DFT results

At the rSCAN level, rhombohedral MoPd4 (R-3m, no. 166) (+1.5% biaxial strain parallel to (0001), zero out-of-plane strain) shows a density of states within about 0.2 eV of the Fermi level of 1.297 states/eV per atom. At the PET-OMat-S (machine-learned potential) level, tetragonal CuAlSiSe4 (I-4, no. 82) shows an elastic constant C44 of 35.53 GPa, a Poisson's ratio (Hill average) of 0.228, a longitudinal speed of sound in a polycrystal of 4.184 km/s, a transverse speed of sound in a polycrystal of 2.484 km/s and an elastic Debye temperature of 286.8 K. At the DFT-PBEsol level, tetragonal AgIr2Cu (P4/mmm, no. 123) shows a resistivity times mean free path, ρλ (mean over directions) of 5.177 10⁻¹⁶ Ω m², a resistivity times mean free path, ρλ (in the basal plane) of 4.373 10⁻¹⁶ Ω m², a resistivity times mean free path, ρλ (along c) of 8.182 10⁻¹⁶ Ω m², a Poisson's ratio (Hill average) of 0.377, a longitudinal speed of sound in a polycrystal of 4.410 km/s and a transverse speed of sound in a polycrystal of 1.961 km/s. At the r2SCAN+rVV10 level, Cu2Ga2S3Se (Cm) shows a hole mass (harmonic mean over directions) of 0.575 m_e.